We ran r2SCAN shifted to the HSE06 gap on tetragonal ordered Mg₀.₂₅Zn₀.₇₅S in I4̄2m and found that its energy at which direct absorption first reaches 1 per micrometre is 3.64 eV, its calculated absorption onset energy minus bandgap is 0.02 eV, its energy at which direct absorption first reaches 10 per micrometre is 4.71 eV, its absorption coefficient at 589 nm from direct transitions is 0.00 per μm and its ideal PCE at 0.5 μm absorber thickness (direct transitions only) is 0.7 %.

When tetragonal BaSr₂PbF₈ in I4/mmm is calculated with r2SCAN shifted to the HSE06 gap, the energy at which direct absorption first reaches 1 per micrometre is 6.97 eV, the calculated absorption onset energy minus bandgap is 0.19 eV, the energy at which direct absorption first reaches 10 per micrometre is 6.98 eV, the absorption coefficient at 589 nm from direct transitions is 0.00 per μm and the ideal PCE at 0.5 μm absorber thickness (direct transitions only) is 0.0 %.

When monoclinic Cs₂TaF₇ in C2/c is calculated with r2SCAN shifted to the HSE06 gap, the energy at which direct absorption first reaches 1 per micrometre is 8.01 eV, the calculated absorption onset energy minus bandgap is 0.28 eV, the energy at which direct absorption first reaches 10 per micrometre is 8.56 eV, the absorption coefficient at 589 nm from direct transitions is 0.00 per μm and the ideal PCE at 0.5 μm absorber thickness (direct transitions only) is 0.0 %.

When trigonal LiBaIrF₆ in P312 is calculated with r2SCAN shifted to the HSE06 gap, the energy at which direct absorption first reaches 1 per micrometre is 4.76 eV, the calculated absorption onset energy minus bandgap is 0.06 eV, the energy at which direct absorption first reaches 10 per micrometre is 8.79 eV, the absorption coefficient at 589 nm from direct transitions is 0.00 per μm and the ideal PCE at 0.5 μm absorber thickness (direct transitions only) is 0.0 %.

When trigonal NaBiMgCl₆ in P3̄1c is calculated with r2SCAN+rVV10 shifted to the HSE06 gap, the energy at which direct absorption first reaches 1 per micrometre is 5.01 eV, the calculated absorption onset energy minus bandgap is 0.16 eV, the energy at which direct absorption first reaches 10 per micrometre is 5.03 eV, the absorption coefficient at 589 nm from direct transitions is 0.00 per μm and the ideal PCE at 0.5 μm absorber thickness (direct transitions only) is 0.0 %.

We ran r2SCAN shifted to the HSE06 gap on BiScO3 in C2/m and found that its energy at which direct absorption first reaches 1 per micrometre is 4.01 eV, its calculated absorption onset energy minus bandgap is 0.70 eV, its energy at which direct absorption first reaches 10 per micrometre is 4.08 eV, its absorption coefficient at 589 nm from direct transitions is 0.00 per μm and its ideal PCE at 0.5 μm absorber thickness (direct transitions only) is 0.0 %.

When monoclinic NaBa₄B₁₀O₁₈BrF₂ in P2₁/c is calculated with r2SCAN shifted to the HSE06 gap, the energy at which direct absorption first reaches 1 per micrometre is 6.47 eV, the calculated absorption onset energy minus bandgap is 0.19 eV, the energy at which direct absorption first reaches 10 per micrometre is 7.74 eV, the absorption coefficient at 589 nm from direct transitions is 0.00 per μm and the ideal PCE at 0.5 μm absorber thickness (direct transitions only) is 0.0 %.

When LaY3O6 in C2 is calculated with r2SCAN shifted to the HSE06 gap, the energy at which direct absorption first reaches 1 per micrometre is 5.37 eV, the calculated absorption onset energy minus bandgap is 0.18 eV, the energy at which direct absorption first reaches 10 per micrometre is 6.13 eV, the absorption coefficient at 589 nm from direct transitions is 0.00 per μm and the ideal PCE at 0.5 μm absorber thickness (direct transitions only) is 0.0 %.

When Rb2LiIrH6 in P-3m1 is calculated with r2SCAN shifted to the HSE06 gap, the energy at which direct absorption first reaches 1 per micrometre is 4.98 eV, the calculated absorption onset energy minus bandgap is 0.23 eV, the energy at which direct absorption first reaches 10 per micrometre is 5.94 eV, the absorption coefficient at 589 nm from direct transitions is 0.00 per μm and the ideal PCE at 0.5 μm absorber thickness (direct transitions only) is 0.0 %.

We ran r2SCAN shifted to the HSE06 gap on monoclinic Ca₂(OH)₂IBr in Cm and found that its energy at which direct absorption first reaches 1 per micrometre is 5.21 eV, its calculated absorption onset energy minus bandgap is 0.33 eV, its energy at which direct absorption first reaches 10 per micrometre is 6.10 eV, its absorption coefficient at 589 nm from direct transitions is 0.00 per μm and its ideal PCE at 0.5 μm absorber thickness (direct transitions only) is 0.0 %.

When Ge2IBr3 in C2/m is calculated with r2SCAN+rVV10 shifted to the HSE06 gap, the energy at which direct absorption first reaches 1 per micrometre is 3.03 eV, the calculated absorption onset energy minus bandgap is 0.29 eV, the energy at which direct absorption first reaches 10 per micrometre is 3.62 eV, the absorption coefficient at 589 nm from direct transitions is 0.00 per μm and the ideal PCE at 0.5 μm absorber thickness (direct transitions only) is 4.8 %.

When monoclinic Na₃Tm₂ScO₆ in C2/m is calculated with r2SCAN shifted to the HSE06 gap (remark: 4f levels left out), the energy at which direct absorption first reaches 1 per micrometre is 6.30 eV, the calculated absorption onset energy minus bandgap is 0.16 eV, the energy at which direct absorption first reaches 10 per micrometre is 6.51 eV, the absorption coefficient at 589 nm from direct transitions is 0.00 per μm and the ideal PCE at 0.5 μm absorber thickness (direct transitions only) is 0.0 %.